Calculated properties

Formula	Case	Method	Work function [eV]
Nb-Mo compound NbMo	film with its surfaces parallel to the (100) planes, thickness ~8 Å, Ta replacing the outermost Mo atoms	DFT (PBE)	3.79